Calculated properties

At the r2SCAN level, calcium trisulfide (#41) shows a hole mass (harmonic mean over directions) of 0.692 m_e. At the r2SCAN+D3(BJ) level, BiAs3S2Te4 (R3m) shows a hole mass (harmonic mean over directions) of 0.236 m_e. At the r2SCAN level, Al2CTe (#122) shows a hole mass (harmonic mean over directions) of 0.412 m_e, a shear modulus (Hill average) of 59.89 GPa, a Young's modulus (Hill average) of 148.8 GPa, an elastic constant C11 of 160.0 GPa and an elastic constant C12 of 54.33 GPa. At the r2SCAN level, Zn3BeTe2S2 (#5) shows a hole mass (harmonic mean over directions) of 0.380 m_e, a highest zone-centre vibration of the computed cell of 502.3 cm⁻¹ and an energy of mixing from BeZn3Te4 and BeZn3S4 in the I-42m structure of 44.70 meV/atom. According to LDA, Bi3Sc2Sb3S12 (#146) has a hole mass (harmonic mean over directions) of 0.860 m_e and an energy of mixing from ScBi3S6 and ScSb3S6 in the R-3 structure of 0.075 meV/atom. At the WC level, HgZn4SeTe4 (#82) shows a hole mass (harmonic mean over directions) of 0.151 m_e. According to r2SCAN, lithium silver niobium selenide (LiAg2NbSe4) (#111) has a hole mass (harmonic mean over directions) of 0.725 m_e. According to mBEEF, ZrSi3Ge4 (#160) has a hole mass (harmonic mean over directions) of 0.269 m_e.